First-principles data

| crystal | system | method | remark | result |
|---|---|---|---|---|
| Si–O bond cleavage in Si(OSiH3)(OH)2-OSiH3 (a cluster model of SiO2) by F⁻ in aqueous solution | no extra explicit H2O, [etchant] = 1 M, associative mechanism | LC-ωPBE-D3(BJ)/SMD//B3LYP-D4 | this method missed its lab check; with so few waters the barrier may be far off | free energy of activation ΔG_act (25 °C, max. rise from reactants or any prior minimum) 46.3 kJ mol⁻¹; lg(k/s⁻¹) per bond from Eyring theory at 25 °C and c(etchant) = 1 mol/L 4.7 |
| Nb_5 supported on CH3-passivated Si(111), every top-layer Si atom capped by a single CH3 | not reacted with the substrate | r²SCAN+rVV10 | this method missed its lab check; may include a change of the surface itself; rests on an intact structure that is metastable against reacting with the surface; the flat form isn't level | heaped or upright form energy, taken relative to the flat-lying form -1.85 eV |
| m-HfO2(-111) surface with mixed hydroxylation, 2.3 bridging and 2.3 terminal OH per nm² | reaction O-H* + O-Hf(NEt2)3* → (O)2Hf(NEt2)2* + HNEt2 (later ligand exchange; following O-H* + Hf(NEt2)4 → O-Hf(NEt2)3* + HNEt2; the grafted Hf is bonded to two O of the surface), 1.31 nm² supercell | rev-vdW-DF2//r²SCAN+rVV10 | r2SCAN+rVV10 missed its lab check on barriers; a higher saddle may lie on the way; the path ends above the lowest product, and the step's own rise may be far lower | maximum uphill energy along the full pathway through desorption, from any state to any later one 0.96 eV |
| Ru(acac) adsorbed on Al/Ru-terminated RuAl(110) | acac: acetylacetonate | rev-vdW-DF2 | - | shortest bond from adsorbate Ru to surface Ru 2.33 angstrom; minimum bond length from adsorbed-species ruthenium to surface aluminum 2.53 angstrom; minimum bond length from adsorbed-species carbon to surface ruthenium 2.14 angstrom; minimum bond length from adsorbed-species oxygen to surface aluminum 2.08 angstrom; minimum bond length from adsorbed-species oxygen to surface ruthenium 2.17 angstrom; longest C–C bond in the adsorbed species 1.51 angstrom |